We ran HSE06 ΔSCF on r2SCAN+rVV10 geometries on a Br atom (in Br3Hf; bonded to Hf, and to Hf of the surface; Br-Hf 2.66 Å, Br-surface Hf 2.87 Å) of the adsorbed product of the step O-H* + HfBr4 → O-HfBr3* + HBr on (-111)-oriented monoclinic HfO2 after surface hydroxylation (2.3 × 10¹⁴ terminal and 2.3 × 10¹⁴ bridging OH groups/cm²) (coverage 0.76 per nm²) (remark: its lab check passed, but had no case like this; the product may have lower forms) and found that its core-level Br 3d5/2 binding energy (from the vacuum level of the adsorbate-free surface, calibrated to one measured line) is 74.13 eV. We ran optB88-vdW//rev-vdW-DF2 on the (101) surface plane of RhSi in Pnma (outer planes as cut: Si/Rh2/Rh2/Si at depths of 0.0/0.2/1.9/2.2 Å, axes: 5.6 × 3.1 × 6.4 Å) (remark: not checked against measurements) and found that its surface energy (at mid-range chemical potentials) is 2.61 J/m2. When the reaction O(surface) + F2(g) → 2 F(surface) + 1/2 O2(g) on rearranged F-containing amorphous Al2O3 after replacement of 1.8 O/nm² with 2 F each (1.11 nm² cell) is calculated with r2SCAN+rVV10 (remark: not checked against measurements; a rebuilt layer, which a real surface needn't reach; one patch of a glass that a learned potential made), the mean reaction energy (from zero up to this coverage) is -4.78 eV. We ran HSE06 on r2SCAN geometries on an O atom (bonded to 2 In, 1 Ga and 1 Zn at 1.92 to 2.33 Å) in amorphous In-Ga-Zn-O (In:Ga:Zn = 2:1:1) (defect-free, quenched sample 6) (remark: such values missed their lab check; a learned potential made the glass) and found that its quadrupole coupling C_Q of ¹⁷O is 2.73 MHz.